formula	space group	case	method	remark	E_vac − E_CBM [eV]
SrMgSe2	R-3m	(10-10) surface, 9.5 Å film	HISS	doubtful: the cells may differ in a second way, such as a distortion that only some of them made, so their differences needn't come from the stated change	3.1
MgGa2SiN4	I-42m	(100) surface, 6.8 Å film	r2SCAN meta-GGA	-	5.9
CdI2-type HfSe2	-	two-dimensional (2D) nanosheet, 2 layers thick	rev-vdW-DF2	-	5.2
InAl3As2Sb2	P3m1	(11-20) slab, film thickness 8.5 Å	optB88-vdW	-	3.9
V2TiMoO8	Cmm2	(100) slab, film thickness 9.7 Å	HSE06 hybrid DFT	doubtful	6.3
ZnBr2	I-42d	(110) slab, film thickness 8.2 Å	HSE06 hybrid DFT	-	3.5
KNaPH	P3m1	(11-20) slab, film thickness 14.9 Å	DFT (PBEsol)	-	1.9
Rb3AuSn4	Pmmn	(100) surface, 7.1 Å film	HSE06 hybrid DFT	-	1.9